First-principles data

formula & theory & remark & thermodynamic energy threshold E_thr at 0 K [eV] \\
\hline
the gas-phase dissociative electron attachment e⁻ + RhH(PF3)3 → RhH(PF3)2⁻ + PF3 & r2SCAN-D4//ωB97X-D3(BJ) & not checked against measurements & -0.04 \\